Simulation summary

With GGA-PBEsol, we obtain for K4HF3 (Pm-3m, cubic) an elastic constant C44 of 12.80 GPa, a Poisson's ratio (Hill) of 0.256, a speed of sound (longitudinal, polycrystalline) of 4.653 km/s, a speed of sound (shear waves, polycrystal) of 2.665 km/s and a θD from the mean sound velocity of 329.1 K.
With PET-OMat-S (machine-learned potential), we obtain for Fe2LaSi (P6_3/mmc, hexagonal) an elastic constant C44 of 18.19 GPa, a Poisson's ratio (Hill) of 0.322, a speed of sound (longitudinal, polycrystalline) of 4.809 km/s, a speed of sound (shear waves, polycrystal) of 2.465 km/s and a θD from the mean sound velocity of 310.5 K.
With MACE-MPA-0 (machine-learned potential), we obtain for PbAgZr (I4/mmm, tetragonal) an elastic constant C44 of 18.65 GPa, a Poisson's ratio (Hill) of 0.352, a speed of sound (longitudinal, polycrystalline) of 3.687 km/s, a speed of sound (shear waves, polycrystal) of 1.763 km/s and a θD from the mean sound velocity of 208.9 K.
With MACE-MPA-0 (machine-learned potential), we obtain for Ba2PdS (R-3m) (on the lattice of Ba2PdSe) an elastic constant C44 of 15.16 GPa, a Poisson's ratio (Hill) of 0.264, a speed of sound (longitudinal, polycrystalline) of 3.162 km/s, a speed of sound (shear waves, polycrystal) of 1.790 km/s and a θD from the mean sound velocity of 178.8 K.
Calculations on Pb3Cd2S3Se2 (R-3m, rhombohedral) with PET-OMat-S (machine-learned potential) yield an elastic constant C44 of 23.65 GPa, a Poisson's ratio (Hill) of 0.339, a speed of sound (longitudinal, polycrystalline) of 3.392 km/s, a speed of sound (shear waves, polycrystal) of 1.676 km/s and a θD from the mean sound velocity of 190.0 K.
With PET-OMAD-S (machine-learned potential), we obtain for Mo5NbN3 (P3m1, trigonal) an elastic constant C44 of 125.0 GPa, a Poisson's ratio (Hill) of 0.323, a speed of sound (longitudinal, polycrystalline) of 6.869 km/s, a speed of sound (shear waves, polycrystal) of 3.515 km/s and a θD from the mean sound velocity of 513.4 K.
With SevenNet-l3i5 (machine-learned potential), we obtain for AuMn5 (P-62m, hexagonal) an elastic constant C44 of 28.28 GPa, a Poisson's ratio (Hill) of 0.143, a speed of sound (longitudinal, polycrystalline) of 2.767 km/s, a speed of sound (shear waves, polycrystal) of 1.786 km/s and a θD from the mean sound velocity of 236.4 K.
With MACE-MPA-0+D3(BJ) (machine-learned potential), we obtain for InAlSi2S6 (P312, trigonal) an elastic constant C44 of 4.79 GPa and a Poisson's ratio (Hill) of 0.256.
With PET-OMAD-S+D3(BJ) (machine-learned potential), we obtain for Ag2LiSbSe4 (I-42m) an elastic constant C44 of 17.62 GPa, a Poisson's ratio (Hill) of 0.376, a speed of sound (longitudinal, polycrystalline) of 3.202 km/s, a speed of sound (shear waves, polycrystal) of 1.428 km/s and a θD from the mean sound velocity of 163.9 K.
With PET-OMat-S (machine-learned potential), we obtain for SnGa2Rh2 (P-3m1, trigonal) an elastic constant C44 of 12.77 GPa, a Poisson's ratio (Hill) of 0.395, a speed of sound (longitudinal, polycrystalline) of 4.202 km/s, a speed of sound (shear waves, polycrystal) of 1.753 km/s and a θD from the mean sound velocity of 226.9 K.
Calculations on Al4Cu2PtCo (P4mm, tetragonal) with GGA-PBEsol yield an elastic constant C44 of 94.15 GPa, a Poisson's ratio (Hill) of 0.349, a speed of sound (longitudinal, polycrystalline) of 5.354 km/s, a speed of sound (shear waves, polycrystal) of 2.579 km/s and a θD from the mean sound velocity of 368.5 K.
With PET-OMat-S (machine-learned potential), we obtain for Ga3Zn5La2 (P-4m2, tetragonal) an elastic constant C44 of 42.69 GPa, a Poisson's ratio (Hill) of 0.289, a speed of sound (longitudinal, polycrystalline) of 4.084 km/s, a speed of sound (shear waves, polycrystal) of 2.223 km/s and a θD from the mean sound velocity of 271.8 K.
Calculations on Ni8N (Fm-3m, cubic) with GGA-PBEsol yield an elastic constant C44 of 87.86 GPa, a maximum local spin moment of 0.604 μ_B, an E_MAE (easy axis > 0) of 0.000 meV per atom, a MAE density (easy axis if positive) of 0.000 MJ/m³, a local orbital moment on the most magnetic species of 0.021 μ_B and a Poisson's ratio (Hill) of 0.353.
Calculations on In6P3NSb2 (P3m1, trigonal) with PET-MAD-S 1.6 (machine-learned potential) yield an elastic constant C44 of 22.85 GPa, a Poisson's ratio (Hill) of 0.325, a Vickers hardness (empirical model) of 3.540 GPa, a speed of sound (longitudinal, polycrystalline) of 4.089 km/s, a speed of sound (shear waves, polycrystal) of 2.083 km/s and a θD from the mean sound velocity of 232.7 K.
With PET-OMat-S (machine-learned potential), we obtain for ZnCo2W (P4/mmm, tetragonal) an elastic constant C44 of 134.2 GPa, a Poisson's ratio (Hill) of 0.295, a speed of sound (longitudinal, polycrystalline) of 5.197 km/s, a speed of sound (shear waves, polycrystal) of 2.803 km/s and a θD from the mean sound velocity of 401.4 K.
With PET-MAD-S 1.6 (machine-learned potential), we obtain for GaCdAg6 (P4/mmm, tetragonal) an elastic constant C44 of 34.48 GPa, a Poisson's ratio (Hill) of 0.375, a speed of sound (longitudinal, polycrystalline) of 3.303 km/s, a speed of sound (shear waves, polycrystal) of 1.477 km/s and a θD from the mean sound velocity of 191.1 K.
With MACE-MPA-0 (machine-learned potential), we obtain for AlAuZr2 (I4/mmm, tetragonal) an elastic constant C44 of 76.06 GPa, a Poisson's ratio (Hill) of 0.312, a speed of sound (longitudinal, polycrystalline) of 4.501 km/s, a speed of sound (shear waves, polycrystal) of 2.355 km/s and a θD from the mean sound velocity of 293.4 K.
Calculations on GaFeTi (I4mm, tetragonal) (lattice parameters set to VFeGa values) with PET-OMat-S (machine-learned potential) yield an elastic constant C44 of 95.38 GPa, a Poisson's ratio (Hill) of 0.390, a speed of sound (longitudinal, polycrystalline) of 5.655 km/s, a speed of sound (shear waves, polycrystal) of 2.401 km/s and a θD from the mean sound velocity of 345.6 K.
With GGA-PBEsol, we obtain for Co3Zn4 (R-3m) (on the lattice of Ir3Zn4) (remark: doubtful: a control may not isolate what it is meant to, or may not be quite as described) an elastic constant C44 of 8.65 GPa and a maximum local spin moment of 1.422 μ_B.
With PET-OMat-S (machine-learned potential), we obtain for CoRuBaO6 (P-31m, trigonal) an elastic constant C44 of 19.49 GPa, a Poisson's ratio (Hill) of 0.348, a speed of sound (longitudinal, polycrystalline) of 4.746 km/s, a speed of sound (shear waves, polycrystal) of 2.291 km/s and a θD from the mean sound velocity of 314.0 K.
With HSE06, we obtain for Pd2FeMn (I4/mmm, tetragonal) (remark: not the ground state) an elastic constant C44 of 59.39 GPa and a maximum local spin moment of 4.395 μ_B.
Calculations on MoTi2Cd (P4/mmm, tetragonal) with PET-MAD-S 1.6 (machine-learned potential) yield an elastic constant C44 of 56.73 GPa, a Poisson's ratio (Hill) of 0.298, a speed of sound (longitudinal, polycrystalline) of 4.981 km/s, a speed of sound (shear waves, polycrystal) of 2.670 km/s and a θD from the mean sound velocity of 344.1 K.
Calculations on ZnNiZrSi2 (I-4m2, tetragonal) with SevenNet-0 (machine-learned potential) yield an elastic constant C44 of 53.10 GPa, a Poisson's ratio (Hill) of 0.378, a speed of sound (longitudinal, polycrystalline) of 6.040 km/s, a speed of sound (shear waves, polycrystal) of 2.672 km/s and a θD from the mean sound velocity of 366.3 K.
With SevenNet-0 (machine-learned potential), we obtain for AgNi2Zr5 (P-4m2, tetragonal) an elastic constant C44 of 7.99 GPa, a Poisson's ratio (Hill) of 0.403, a speed of sound (longitudinal, polycrystalline) of 3.822 km/s, a speed of sound (shear waves, polycrystal) of 1.539 km/s and a θD from the mean sound velocity of 195.2 K.
Calculations on NbAlPb2O6 (Fm-3m, cubic) with r²SCAN yield an elastic constant C44 of 115.7 GPa, a Poisson's ratio (Hill) of 0.277, a speed of sound (longitudinal, polycrystalline) of 6.094 km/s, a speed of sound (shear waves, polycrystal) of 3.383 km/s and a θD from the mean sound velocity of 489.0 K.
With PET-OMat-S (machine-learned potential), we obtain for Nb2TiC2 (P4/mbm, tetragonal) an elastic constant C44 of 127.4 GPa, a Poisson's ratio (Hill) of 0.267, a speed of sound (longitudinal, polycrystalline) of 7.510 km/s, a speed of sound (shear waves, polycrystal) of 4.236 km/s and a θD from the mean sound velocity of 616.7 K.
Calculations on Mn2GeI6 (P-31m, trigonal) with rev-vdW-DF2 yield an elastic constant C44 of 6.26 GPa, a maximum local spin moment of 4.322 μ_B, an E_MAE (easy axis > 0) of 0.011 meV per atom, a MAE density (easy axis if positive) of 0.050 MJ/m³, a local orbital moment on the most magnetic species of 0.029 μ_B and a Poisson's ratio (Hill) of 0.267.
Calculations on HfY2MgO6 (R-3, rhombohedral) with SevenNet-l3i5 (machine-learned potential) yield an elastic constant C44 of 41.79 GPa, a Poisson's ratio (Hill) of 0.243, a speed of sound (longitudinal, polycrystalline) of 5.462 km/s, a speed of sound (shear waves, polycrystal) of 3.184 km/s and a θD from the mean sound velocity of 447.6 K.
Calculations on MgKAsO4 (I-4, tetragonal) with SevenNet-0 (machine-learned potential) yield an elastic constant C44 of 12.77 GPa, a Poisson's ratio (Hill) of 0.332, a speed of sound (longitudinal, polycrystalline) of 4.709 km/s, a speed of sound (shear waves, polycrystal) of 2.364 km/s and a θD from the mean sound velocity of 299.4 K.
With PET-OMAD-S (machine-learned potential), we obtain for In12Cu2LaSr (I4/mmm, tetragonal) an elastic constant C44 of 11.74 GPa, a Poisson's ratio (Hill) of 0.378, a speed of sound (longitudinal, polycrystalline) of 3.044 km/s, a speed of sound (shear waves, polycrystal) of 1.349 km/s and a θD from the mean sound velocity of 155.1 K.
With PET-OMat-S (machine-learned potential), we obtain for RbZnCrF6 (P312) an elastic constant C44 of 12.14 GPa, a Poisson's ratio (Hill) of 0.319, a speed of sound (longitudinal, polycrystalline) of 3.960 km/s, a speed of sound (shear waves, polycrystal) of 2.042 km/s and a θD from the mean sound velocity of 263.3 K.
Calculations on AlMn3Nb2 (P4/mmm, tetragonal) with PET-OMat-S (machine-learned potential) yield an elastic constant C44 of 61.25 GPa, a Poisson's ratio (Hill) of 0.299, a speed of sound (longitudinal, polycrystalline) of 5.942 km/s, a speed of sound (shear waves, polycrystal) of 3.180 km/s and a θD from the mean sound velocity of 439.0 K.